Computed values

Crystal & Space group & Method & E_f [eV per atom] \\
\hline
Ga4Ni6Mg9O21 & P-1, #2 & HSE06 & -2.17 \\